DFT results

O vacancy with 2 added F atoms near the amorphous La2O3/amorphous SiO2 interface, a-La2O3 side of interface 1, d = 0.5 Å by r²SCAN (remark: one site in one model; one charge is only metastable; the glass itself may hold the carrier; the same calculation in HSE06 missed its lab check) → trap energy ET − EV for the 0/-1 transition, with respect to the a-La2O3 valence band 3.97 eV
oxygen vacancy near the a-La2O3/a-HfO2 interface, a-HfO2 side, 4.3 Å from interface 1, site with 3 Hf nearest neighbors by r²SCAN (remark: one site in one model; a nearby site is lower; a lower state of another sort isn't counted; includes a wider rearrangement of the stack; a lower structure may be missing; the same calculation in HSE06 missed its lab check) → trap energy ET − EV for the +2/+1 transition, with respect to the a-La2O3 valence band 1.77 eV